Calculated properties

Calculations on an O atom (bonded to 2 Ga and 1 Zn; 3.17 Å from the defect) at interstitial H (charge +1; as a hydroxyl; nearest metals In at 2.6 Å, Zn at 2.7 Å, Zn at 2.7 Å, Zn at 2.7 Å and Ga at 3.3 Å) in low-density a-InGaZnO4 (ρ = 5.24 g/cm³) with r2SCAN (remark: such values missed their lab check; a learned potential made the glass) yield a ¹⁷O NMR quadrupolar coupling parameter C_Q of 4.81 MHz and an asymmetry parameter of the nuclear quadrupole interaction of 0.34.
Calculations on an O atom (neighbours Ga at 1.88 Å (which has 5 O), Zn at 2.00 Å (4 O), In at 2.12 Å (6 O); 2.57 Å from the defect) at an O vacancy holding two H (charge +1; as two H on metals; the missing O was bonded to 4 Zn; nearest metals Zn at 1.8 Å, Zn at 1.9 Å, Zn at 1.9 Å, Zn at 2.1 Å and Ga at 3.5 Å) in amorphous In-Ga-Zn oxide (In:Ga:Zn = 5:1:6) with HSE06 on r²SCAN geometries (remark: a learned potential made the glass; the structure isn't a minimum in HSE06; this form is never the stable one in HSE06) yield a s-orbital spin population in the atom's PAW sphere of 0.002 electrons and a p-orbital spin population in the atom's PAW sphere of 0.055 electrons.
Calculations on the dissociation of adsorbed CNH into adsorbed CN and H on Ru(10-11) with optB88-vdW//rev-vdW-DF2 (remark: the same calculation in rev-vdW-DF2 missed its lab check) yield a barrier height from the adsorbed reactant to the transition state of 0.77 eV.
Calculations on cleavage of the WS2–S bond in gas-phase WS3 with PBE0-D3(BJ)//ωB97X-D3(BJ) (remark: not checked against measurements; a ground state's spin is unsure) yield a ΔE_diss(0 K) of 4.73 eV.
Calculations on the gas-phase dissociative electron attachment e⁻ + ZrCp(NH2)2 → ZrCp(NH2) + NH2⁻ with PBE0-D3(BJ)//ωB97X-D3(BJ) (remark: not checked against measurements) yield a 0 K thermochemical threshold energy of 3.66 eV.
With rev-vdW-DF2, we obtain for Sb_S in free-standing monolayer 2H-WS2 a charge state with the lowest formation energy at midgap E_F of -1 e.
Calculations on gaseous TaCl2(OH) (name: dichloro(hydroxo)tantalum) with ωB97M-V//ωB97X-D3(BJ) (remark: a ground state's spin is unsure; spin-contaminated) yield a Ta 5d weight in the hole orbital created by vertical ionization of 68 %, a Ta 6s weight in the hole orbital created by vertical ionization of 28 % and a root-mean-square (RMS) radius of the orbital from which the electron is removed in vertical ionization of 1.5 Å.
With r2SCAN, we obtain for a Zn atom (bonded to 5 O; 2.63 Å from the defect) at interstitial H (charge -1; as H on metal; nearest metals Zn at 1.6 Å, Zn at 1.8 Å, In at 2.2 Å, Zn at 2.6 Å and Zn at 3.4 Å) in amorphous In-Zn oxide (In:Zn = 1:3) (remark: not checked against measurements; a learned potential made the glass; usually not the lowest form at this charge; includes a lasting rearrangement of the glass; without the cell's charged background, about 0.2 eV higher per unit of positive charge; with the core hole its sign may differ) a Zn 1s XPS binding energy shift (initial-state approximation) referenced to the mean of all Zn sites in the defect-free film of 0.01 eV and a Zn 1s binding energy shift in the initial-state approximation, relative to the same atom without the defect of 0.00 eV.